Computed values

## Al4SiO8 [C2/m, No. 12], V_Al center, Wyckoff position 4i (0.46, 0, 0.28)
r²SCAN with HSE06 band edges results
emission width at 300 K (electron capture at charge -2): 0.89 eV

## Ba2MnO3 [C2/c, No. 15], Ba_Mn + Mn_Ba antisite pair, charge: 0
r²SCAN+U results
energy to exchange two nearby atoms: 3.08 eV